Simulation summary

[DFT (r2SCAN)] AgCl7Rb2 (space group C2/m, #12), (100) surface, film thickness 10.0 Å: VBM depth below vacuum = 6.34 eV
[HISS] ScInN2 (space group P3m1), (11-20) surface, 5.3 Å film: VBM depth below vacuum = 5.35 eV
[MS1] Al3As2GaSb2 (space group P3m1, #156), (11-20) surface, film thickness 4.2 Å: VBM depth below vacuum = 5.58 eV
[DFT (LDA)] As3Ga6P2Sb (space group Cm, #8), (010) surface, film thickness 17.9 Å: VBM depth below vacuum = 4.86 eV
[mBEEF] AsBiSe (space group Pnma, #62), (110) surface, film thickness 3.5 Å: VBM depth below vacuum = 5.44 eV
[DFT-PBEsol] CsTl4I5 (space group Immm), (100) surface, 9.9 Å film: VBM depth below vacuum = 5.09 eV
[rev-vdW-DF2] PdSnSe4, neutral Sn vacancy in a sheet, 36-atom cell: VBM depth below vacuum = 5.36 eV
[HSE12s+SOC] Lu2ZrO5, (001) film, about 11 Å thick (on the ordered crystal's own axes): VBM depth below vacuum = 5.77 eV
[hybrid DFT (HSE06)] SnHg3Se4 (space group Pmn21), (010) surface, 15.0 Å film: VBM depth below vacuum = 5.02 eV
[hybrid DFT (HSE06)] Al5NAs4 (space group Cm), (010) surface, 5.8 Å film: VBM depth below vacuum = 5.74 eV
[DFT (r2SCAN)] ordered Ga0.75Al0.25N (space group R3m, #160), (11-20) surface, film thickness 6.3 Å: VBM depth below vacuum = 5.92 eV
[DFT-PBEsol] Cs2Po5 (space group C2/m, #12), (001) surface, film thickness 15.9 Å: VBM depth below vacuum = 3.21 eV
[r2SCAN+D3(BJ)] K3Cl2I (space group P-3m1), (11-20) surface, 4.6 Å film: VBM depth below vacuum = 5.73 eV
[HISS] BaAlSnH, (11-20) film, about 11 Å thick (on the ordered crystal's own axes), with Cl for the outermost H: VBM depth below vacuum = 4.44 eV
[DFT-PBEsol] GaNSr (space group P4/nmm, #129), (100) surface, film thickness 3.8 Å: VBM depth below vacuum = 2.43 eV
[DFT-PBEsol] AsGa4NP2 (space group Cm, #8), (010) surface, film thickness 9.3 Å: VBM depth below vacuum = 5.29 eV